{"compound": "LuY3Ag2", "space_group": "P4/mmm", "method": "rev-vdW-DF2", "remark": "doubtful: it includes the strain energy of another functional's geometry", "enthalpy of formation [eV per atom]": -0.22}
{"compound": "ZrGaSi2", "space_group": "I4/mmm", "method": "PET-OMAD-S (machine-learned potential)", "enthalpy of formation [eV per atom]": -0.45}
{"compound": "Sn4C5", "space_group": "I4/m", "method": "HSE06", "enthalpy of formation [eV per atom]": 1.89}
{"compound": "PbSn3Se4", "space_group": "Cmmm", "method": "PBEsol", "enthalpy of formation [eV per atom]": -0.47}
{"compound": "Mg3Y2Sc", "space_group": "P4/mmm", "method": "rSCAN", "remark": "doubtful: it includes the strain energy of another functional's geometry", "enthalpy of formation [eV per atom]": -0.10}
{"compound": "MgCuSe2", "space_group": "Cm", "method": "HSE06", "enthalpy of formation [eV per atom]": -0.66}
{"compound": "Ga2At3", "space_group": "I41/amd", "method": "vdW-DF-cx", "remark": "doubtful: it includes the strain energy of another functional's geometry", "enthalpy of formation [eV per atom]": -0.30}
{"compound": "AgCuHgGeSe4", "space_group": "I-4", "method": "PBEsol", "enthalpy of formation [eV per atom]": -0.20}